Calculated properties

Formula  Symmetry  Method  Mean nearest-neighbour (NN) separation for germanium [Å]
SrCaGe2N2  P21/m  DFT-PBEsol  1.835
Mg3SiGe  Pmc21  DFT-r2SCAN  2.404
Y4Mg6SiGe3  P1  DFT-r2SCAN  2.531